DFT results

1. HfO2 (polar orthorhombic Pca2₁) doped with Mg on 6.25% of the cation sublattice and charge-balanced by vacancies on 3.12% of O sites, biaxially strained (-2%) (001) film, one Hf30Mg2O62 special quasi-random supercell, monodomain state, direction 1 the long axis and direction 3 the polar axis, with P measured from fluorite: DFT (LDA) (remark: not checked against measurements) C11 403 GPa, C22 412 GPa, C33 435 GPa, C23 161 GPa, C13 133 GPa, C12 202 GPa
2. wurtzite ZnO with Y on 4.17% of the cation sites and compensating vacancies on 2.08% of the cation sites, stress-free, one quasi-random Zn45Y2O48 cell, single domain: hybrid DFT (HSE06) (remark: not checked against measurements) C11 197 GPa, C12 112 GPa, C13 97 GPa, C33 205 GPa, C44 42 GPa
3. gallium- and scandium-doped Pca2_1 Hf0.5Zr0.5O2 with the two dopants on 3.12% and 3.12% of the cation sites respectively and 1.56% of the O sites vacant for charge compensation, cell and ions relaxed to zero stress, single Hf15Zr15GaScO63 SQS cell, single-domain state, 1 along the long axis, 3 along P measured from the fluorite phase: r2SCAN+rVV10 (remark: not checked against measurements) C11 365 GPa, C22 394 GPa, C33 393 GPa, C23 131 GPa, C13 111 GPa, C12 146 GPa
4. Ca-Hf co-doped wurtzite Al0.67Sc0.33N with 4.17% Ca and 4.17% Hf on the cation sites, cell and ions relaxed to zero stress, one Al28Sc16Hf2Ca2N48 SQS cell, single ferroelectric domain: DFT (LDA) (remark: not checked against measurements) C11 285 GPa, C12 158 GPa, C13 142 GPa, C33 165 GPa, C44 98 GPa